Computed values

r²SCAN with HSE06 band edges predicts that the Li_i defect in B-tantalum pentoxide (C2/c, No. 15) (remark: a lower state may be missing) has a highest stable defect charge state of 1 e and a lowest charge state that is stable of 0.00 e. DFT-HSE06 predicts that the H_i defect in rhombohedral aluminum fluoride has a highest stable defect charge state of 1 e and a lowest charge state that is stable of -1 e. r²SCAN+rVV10 with HSE06 band edges gives Re on Sn's site in alpha-SnO (P4/nmm) (remark: a charge may not be stable; this method missed its lab check) a highest stable defect charge state of 1 e and a lowest charge state that is stable of 0.00 e. DD-RSH-CAM predicts that the C_Al defect in monoclinic ScAl7N8 (Cm, No. 8) (ordered alloy, Wyckoff position 2a, coordinated by 4 N at an average distance of 1.91 Å) (remark: this method missed its lab check) has a highest stable defect charge state of 1 e. r²SCAN with HSE06 band edges gives the Hf_Ta defect in LiNbO3-type lithium tantalate (remark: the carriers may be the host's own; a charge may not be stable; this method missed its lab check) a highest stable defect charge state of 3 e. DD-RSH-CAM gives the Co_Zn defect in cubic zinc telluride (F-43m, No. 216) (remark: a charge may not be stable; this method missed its lab check) a highest stable defect charge state of 0.00 e and a lowest charge state that is stable of -1 e. r²SCAN with HSE06 band edges gives the Pb_Zr defect in ferroelectric orthorhombic zirconia (remark: a further charge may be stable) a highest stable defect charge state of 0.00 e and a lowest charge state that is stable of -2 e. DD-RSH-CAM gives the Si_i defect in wurtzite beryllium oxide (remark: a lower state may be missing; this method missed its lab check) a highest stable defect charge state of 4 e and a lowest charge state that is stable of -4 e. DFT-HSE06 gives the Hf_Mg defect in rock salt magnesium oxide (remark: a further charge may be stable) a highest stable defect charge state of 2 e and a lowest charge state that is stable of 0.00 e. DD-RSH-CAM gives the S_Si defect in silicon-I (remark: a further charge may be stable) a highest stable defect charge state of 2 e and a lowest charge state that is stable of 0.00 e. r²SCAN with HSE06 band edges gives the B_i defect in monoclinic YAl3N4 (Cm, No. 8) (chemically ordered alloy) (remark: a lower state may be missing; the guest may have taken a host atom's site) a highest stable defect charge state of 3 e. DFT-HSE06 gives La on W's site in 2H-WSe2 (P63/mmc) (remark: not checked against measurements) a highest stable defect charge state of 0.00 e.